First-principles data

An O atom (bonded to 1 In, 1 Ga and 1 Zn; 2.94 Å from the defect) at interstitial H (charge -1; as H on metal; nearest metals Zn at 1.7 Å, In at 1.8 Å, Ga at 2.8 Å, Ga at 2.9 Å and Ga at 3.4 Å) in amorphous In-Ga-Zn-O (In:Ga:Zn = 1:4:1) was studied in DFT-r2SCAN (remark: not checked against measurements; a learned potential made the glass; usually not the lowest form at this charge; without the cell's charged background, about 0.2 eV higher per unit of positive charge; with the core hole its sign may differ), where its O 1s binding energy shift in the initial-state approximation, relative to the O mean in the pristine film equals -0.29 eV and its ΔE_B(O 1s, initial state) with respect to the same site in the defect-free cell equals -0.22 eV.